Simulation summary

With PBEsol, we obtain for polar orthorhombic (Pca21) HfO2 with Sr on 6.25% of the cation sites and compensating vacancies on 3.12% of the O sites (stress-free, one quasi-random Hf30Sr2O62 cell, single domain, axis 1 the long one and 3 along the polarization as counted from fluorite) (remark: not checked against measurements) an elastic constant C44 of 85 GPa, an elastic constant C55 of 76 GPa and an elastic constant C66 of 105 GPa.

With RPBE, we obtain for Ni diffusion along the Σ5 (210)[001] symmetric tilt grain boundary in fcc Cu (remark: the same calculation in r2SCAN missed its lab check) an energy of substitutional Ni above the most favourable Ni configuration there of 0.00 eV, an energy of the Ni_Cu–V_Cu pair relative to the most stable Ni state there of 0.37 eV and a Ni interstitial(cy) energy relative to the Ni ground-state configuration there of 0.27 eV.

With RPBE//rev-vdW-DF2, we obtain for the reaction Ru(chd)(CO)3* → Ru(chd)(CO)2* + CO* on Ru(0001) precovered with 7.5 NH per nm² (1.59 nm² cell, chd: 1,3-cyclohexadiene) (remark: the top lies below the separated reactants or products) a transition-state energy relative to the gas-phase reactant of 0.08 eV and a change in transition-state energy from the clean surface, with both energies relative to the gas of 1.13 eV.

With r²SCAN+rVV10//rev-vdW-DF2, we obtain for the reaction W(cyclo[CCHCHCHCHCH])* → W* + cyclo[CCHCHCHCHCH]* on Si-terminated tetragonal WSi2(112) (remark: this method puts whole depositions too far uphill) a ΔE_rxn (species adsorbed separately) of 1.94 eV.

With r²SCAN, we obtain for a substrate-free layer, 3.1 nm thick, parallel to the (111) plane of gold (Fm3̄m) (13 ML thick) (remark: not checked against measurements) an energy per atom relative to the bulk crystal at 0 K of 0.061 eV/atom and an effective surface energy γ_eff at 0 K (excess energy per nominal area) of 0.86 J/m2.

With r²SCAN-D4//PBE0-D3(BJ), we obtain for the gas-phase reaction N(CH3)3 → N(CH3)2 + CH3 a reaction enthalpy at 298 K of 289.3 kJ mol⁻¹.

With RPBE, we obtain for Ni on Ta's site in TaSi2 (P6222) (remark: not checked against measurements) an E_f − E_f,min for Ni sites, Ta-rich limit bounded by zero native defect formation energy of 3.61 eV, an E_f − E_f,min for Ni sites, Si-rich limit bounded by zero native defect formation energy of 0.00 eV and a defect formation energy relative to the lowest-energy Ni site, with chemical potentials halfway between their extremes of 0.79 eV.

Calculations on a pair of neutral Cu and In atoms in vacuum (lowest-energy electronic solution found, head-on encounter, energy as ECM) with scalar-relativistic LDA (remark: not checked against measurements) yield a minimum internuclear distance at a collision energy of 1000 eV of 0.620 angstrom and a minimum internuclear distance at a collision energy of 3000 eV of 0.4488 angstrom.